Within r²SCAN ΔSCF on r²SCAN+rVV10 geometries, a surface O atom (bonded to Hf, and to Zr of the adsorbate; accepting an H bond from O; 1.3 Å below the adsorbate-free surface's top heavy atom) beside intact adsorbed ZrCl4 on amorphous HfO$_{2}$ with a surface OH density of 6.7 nm⁻² (surface concentration Γ = 0.84 nm⁻²) (remark: its lab check passed, but had no case like this; one small patch, and a learned potential made the glass; a bond of the surface opens) is found to have a binding energy E$_{b}$ of the oxygen 1s level with respect to the vacuum level of the surface without adsorbates (calibrated to one measured line) of 534.71 eV, a ΔBE(O 1s) vs. the substrate peak of 0.36 eV, an initial-state contribution to the O 1s core-level shift relative to the substrate peak of 0.38 eV and a final-state contribution to the O 1s core-level shift relative to the substrate peak of -0.02 eV. Within ωB97M-V/SMD//B3LYP-D4, the initial intermediate in aqueous-phase Ge–Sn bond breaking by HF in the GeF$_{3}$–SnH$_{3}$ cluster model of GeSn (3 further explicit waters, etchant at 1 mol/L, associative path; at this point: adduct) is found to have a Wiberg bond order between the central Ge and the leaving Sn of 0.81, an IAO-derived charge of the germanium center of 1.33 e, a leaving Sn atom charge (IAO) of 0.70 e and a Wiberg bond order of the new Ge–O bond of 0.19. Within harmonic transition-state theory on rev-vdW-DF2, HCN* → CH* + N* on Ru(0001) precovered with 9.8 × 10¹⁴ CH cm⁻² (lateral cell area: 1.02 nm²) (remark: this method missed its lab check on clean surfaces' barriers; any barrier to entering the layer is left out) is found to have a decadic logarithm of the reactive sticking coefficient at 300 °C in the absence of blocking by the layer of 0.0. Within harmonic transition-state theory on optB88-vdW//rev-vdW-DF2, NH$_{3}$(ads) → NH$_{2}$(ads) + H(ads) on NiAl(110) with mixed Al/Ni termination (remark: the same calculation in rev-vdW-DF2 missed its lab check on barriers) is found to have a log10 k$_{fwd}$ (s⁻¹) at 200 °C of 2.3, a log10 k$_{fwd}$ (s⁻¹) at 300 °C of 4.0, a log10 k$_{fwd}$ (s⁻¹) at 400 °C of 5.3, a 300 °C reverse rate constant per site at unit coverages, log10(k/s⁻¹) of 4.9 and a log10 of the reactive sticking coefficient at 300 °C of -4.0. Within DFT-LDA, 3-layer GaS with AbbA BccB CaaC stacking (atomic planes listed from the bottom, A/B/C for anions and a/b/c for cations) (remark: not checked against measurements) is found to have an absolute VBM position (referenced to the vacuum above) of -5.915 eV and a conduction band edge E$_{c}$ relative to the vacuum level on the upper side of -4.193 eV. the HF-assisted hydrolysis of the Si–Cl bond in Si(OH)$_{3}$-Cl in aqueous solution (reactants plus 3 explicit H2O, etchant conc. 1 M, direct non-adduct route) was studied in ωB97M-V/SMD//B3LYP-D4 (remark: this method missed its lab check), where its electronic energy of the pre-reaction complex with respect to the separated reactants equals -42.9 kJ mol⁻¹, its electronic energy of the transition state relative to the separated reactants (Si-O forms, Si-Cl breaks and 2 H transfers) equals -12.7 kJ/mol and its electronic energy ΔE of the product complex referenced to the free reactants equals -74.2 kJ mol⁻¹. The reaction HfCp2Me2 → Hf(C5H5)2Me* + Me* (HfCp2Me2 = bis(cyclopentadienyl)dimethylhafnium) on OH-terminated amorphous Al$_{2}$O$_{3}$ (7.2 OH nm⁻²) (slab cell with a surface area of 1.11 nm²) was studied in optB88-vdW//r²SCAN+rVV10 (remark: r2SCAN+rVV10 missed its lab check on barriers; includes a surface proton's move; one patch of a glass that a learned potential made; other bonds change too; the slab has a lower form), where its energy barrier with respect to the adsorbed state equals 1.28 eV. Within LAK on r²SCAN geometries, an O atom (bonded to 2 Ga and 1 Zn; 3.38 Å from the defect) at an O vacancy (charge +2; the missing O was bonded to 1 In, 1 Ga and 1 Zn; nearest metals Zn at 2.4 Å, In at 2.5 Å, Ga at 2.8 Å, Zn at 3.1 Å and Zn at 3.3 Å) in a-InGaZnO (In:Ga:Zn = 1:3:2) (remark: such values missed their lab check; a learned potential made the glass) is found to have a ¹⁷O QCC (C_Q) of 3.76 MHz.